{"compound": "Si-rich antiphase boundary on (0 0 1) with displacement vector 1/3[0 0 1] in C11b WSi2", "method": "r2SCAN", "site-to-nucleus distance of the largest interstitial site [Å]": 1.76}